the mean of r2SCAN and BEEF-vdW run on oxygen adsorbed on +2%-strained Ru(0001) after dosing 3 L O2 at 400 K finished: adsorption energy of the last O atoms = -2.98 eV, mean O adsorption energy = -2.95 eV
r2SCAN (on a learned potential's structure, coarse mesh, cutoff ev: 650) run on Ru (21-30) GB structure 2 with C_i at site 1 finished: segregation energy per defect = -1.28 eV
HSE06+SOC run on sample 11 of silicon contacted by amorphous Ti0.50Si0.50 with the Si atom at site 4 of plane 2 (adjacent to 3 Ti and 2 Si) replaced by Sb finished: segregation energy from the bulk = -1.56 eV, shift of the electron barrier = -0.163 eV
r2SCAN (on a learned potential's structure, mesh ang: 24) run on Σ27(115) grain boundary in Ir (structure 2) with H substituted at the tight site finished: segregation energy per defect = -0.64 eV, boundary energy = 1.36 J/m²